Simulation summary

Calculations on titanium incorporated on the hafnium sublattice next to a missing hafnium atom in monoclinic HfO2 with HSE06 (remark: Ti_Hf–v_Hf(-4) may not be converged; Ti_Hf–v_Hf can rearrange into a lower defect; v_Hf(-4) may not be converged) yield a pair binding energy (Fermi energy at mid-gap, positive = bound) of 0.66 eV.